reaction Ir(CH2CHCHCH2)(Cp)* + O* → Ir(cyclo[CCHCHCHCH])(CH2CHCHCH2)* + OH* on Ir(211) precovered with 7.7 O per nm², slab cell with a surface area of 1.82 nm² by harmonic transition-state theory on r2SCAN+rVV10//rev-vdW-DF2 (remark: the same calculation in rev-vdW-DF2 missed its lab check on clean surfaces' barriers; may be too fast, as any rise to the separated fragments isn't counted) => log10 of the forward rate constant in s⁻¹ (200 °C, per site at unit coverages) 5.3, log10 of the forward rate constant in s⁻¹ (300 °C, per site at unit coverages) 6.5, log10 of the forward rate constant in s⁻¹ (400 °C, per site at unit coverages) 7.4